DFT results

With r²SCAN, we obtain for Ag2Au8Si (Imm2) a plasma frequency of 5.01 eV, a rms Fermi velocity of 9.16 ×10⁵ m/s, a resistivity times mean free path of 18.6 ×10⁻¹⁶ Ω m², a lowest plasma frequency of 3.47 eV, a highest plasma frequency of 6.20 eV and a resistivity times mean free path along best axis of 12.2 ×10⁻¹⁶ Ω m².
With r2SCAN+rVV10, we obtain for Cs3PbNp3S8 (R-3m) a mean Bader basin volume (Cs) of 37.7 Å³, a mean Bader basin volume (Pb) of 24.5 Å³, a mean Bader basin volume (Np) of 20.1 Å³ and a mean Bader basin volume (S) of 32.5 Å³.